yttrium hafnium oxide Y2HfO5 [Cmcm] by HSE06+BSE => refractive index n at 589 nm with electron-hole interaction 1.970
zirconium tin oxide ZrSnO4 [Cmmm] by G0W0+BSE => refractive index n at 589 nm with electron-hole interaction 2.086